Computed values

Crystal  Space group  Case  Theory  Remark  Result  measured
magnesium cyanamide  P63/mmc, no. 194  -  HLE17  -  calculated smallest direct gap 4.568 eV  -
PbZn4Te5  Imm2, no. 44  on the lattice of HgZn4Te5  GW (G0W0@r2SCAN)  -  calculated smallest direct gap 2.059 eV  -
La4Se3OAt4  Cm  -  HSE06+D3(BJ)  -  calculated smallest direct gap 2.952 eV; hole mass (harmonic mean over directions) 0.691 m_e  -
6H-SiC  P63mc  +1.6% biaxial strain in the (0001) plane  HSE06  -  calculated smallest direct gap 4.141 eV  unstrained SiC (3C, F-43m): smallest direct gap = 6.0 eV (298 K)
B-type scandium oxide  C2/m, no. 12  +1.5% uniaxial strain along [001], other dimensions held  HSE06  -  calculated smallest direct gap 5.474 eV  unstrained Sc2O3 (cubic, Ia-3): band gap = 6.0 eV
ordered AlAs0.5Sb0.5  R3m, no. 160  -1% uniaxial strain along [11-20]  CAM-B3LYP  -  calculated smallest direct gap 3.778 eV  -
LiGeP  P3m1, no. 156  -  QSGW  -  calculated smallest direct gap 2.577 eV  -
TeS  P1, no. 1  -3% biaxial strain in the (001) plane, other dimensions held  r2SCAN  doubtful: it relaxed to a cell whose proportions differ from the given one's by over 8%  calculated smallest direct gap 1.356 eV  -
ordered Cd0.8Zn0.2S0.4Se0.6  Imm2, no. 44  -  PBEsol  -  calculated smallest direct gap 0.699 eV  -
Zn4TaPN6  Cm  -  HSE06  -  calculated smallest direct gap 3.958 eV  -
ordered Al0.8Ga0.2N  R-3m, no. 166  -  HLE17  -  calculated smallest direct gap 4.608 eV  -
ordered Mg0.5Zn0.5S  R3m, no. 160  -3% biaxial strain in the (0001) plane  PBEsol+D3(BJ)  -  calculated smallest direct gap 2.644 eV  -
AlGe2Sb  I-42d  -  GW (G0W0@r2SCAN)  -  calculated smallest direct gap 0.985 eV  -
Na3YP2O8  C2/m, no. 12  -  M08-SO  -  calculated smallest direct gap 9.412 eV  -
SO3  P21/c  +1% biaxial strain in the (010) plane  evGW@r2SCAN  -  calculated smallest direct gap 10.43 eV  -
Na3AgCl3Br  Pm-3m, no. 221  -  HSE06  -  calculated smallest direct gap 4.734 eV  -